First-principles data

bare Co(0001), surface Co atom (bonded to 9 Co, and to 2 C of the adsorbate; 0.2 Å above the adsorbate-free surface's top heavy atom; one of 2 alike) beside intact adsorbed RuCp2, coverage 1.19 per nm² by RPBE ΔSCF on r2SCAN+rVV10 geometries (remark: its lab check passed, but had no case like this; partly dissociated, with a bond stretched by over 18%; at best metastable, as a reacted form is lower; about the mean of a spin-split line) -> cobalt 2p3/2 core-electron binding energy shift (ΔCEBE) from the same level in the substrate -0.14 eV